Simulation summary

SrCaCd4Al4N8 (space group P1, no. 1) was studied in DD-RSH-CAM, where its calculated band gap equals 1.82 eV.
Within hybrid DFT (HSE06), YPdSi (space group P63/mmc, no. 194) is found to have a calculated band gap of 0.00 eV.
Within DFT (PBEsol), Pd5Zn3 (space group Cmmm, no. 65) (-3% (010) biaxial strain) is found to have a calculated band gap of 0.00 eV.
Within DFT (PBEsol), CoNi8CuSn2 (space group P3m1) is found to have a calculated band gap of 0.00 eV.